{"compound": "Al5P3As2", "space_group": "C2", "system": "(100) surface, 17.6 Å film", "method": "HSE06", "EA [eV]": 4.48}
{"compound": "Ba₂Cu₂O₃", "system": "thin film exposing the (100) face, approximately 13 Å thick, indexed in the unit cell of the ordered structure", "method": "HSE06", "EA [eV]": 1.20}
{"compound": "trigonal SrCu₂Se₂", "space_group": "P3̄m1, no. 164", "system": "(112̄0) surface, 8.2-Å-thick slab", "method": "WC", "EA [eV]": 2.95}
{"compound": "NbSn3S8", "system": "sheet", "method": "HSE06", "remark": "doubtful: the k-points may have missed a band edge, or a crossing of bands", "EA [eV]": 5.76}